Simulation summary

GeScSb₃Te₇ [P3m1, trigonal]
functional: LDA
remark: doubtful: it includes the strain energy of another functional's geometry
heat of formation: -0.32 eV/atom

Mn₂AlP₂ [Cmmm, orthorhombic]
functional: PBEsol
remark: doubtful: it includes the strain energy of another functional's geometry
heat of formation: -0.01 eV/atom

α-lead tin tetrafluoride
functional: rev-vdW-DF2
heat of formation: -2.41 eV/atom

tetragonal diruthenium trisilicide [P-4c2, tetragonal]
functional: PBEsol
heat of formation: -0.67 eV/atom